First-principles data

When interstitial O near the interface of amorphous Al2O3 on bixbyite In2O3(001) (0.0 Å into the amorphous Al2O3 from interface 2, bonded to 1 Al + 1 In + 1 O at charge +2, bonded to 4 In at charge -2) is calculated with HSE06 (remark: one site in one model; one charge is only metastable; the defect moves or rebonds away from this site; its depth differs with its charge; this method missed its lab check), the ε(0/-1) relative to the valence band maximum of bixbyite In2O3 is 3.10 eV, the transition level below conduction band of bixbyite In2O3 (0/-1) is -0.50 eV, the thermodynamic transition level ε(0/-1) relative to the valence band maximum of amorphous Al2O3 is 2.64 eV, the thermodynamic transition level (0/-1), energy below the conduction band minimum of amorphous Al2O3 is 2.80 eV, the ε(0/-2) relative to the valence band maximum of bixbyite In2O3 is 2.63 eV and the transition level below conduction band of bixbyite In2O3 (0/-2) is -0.03 eV.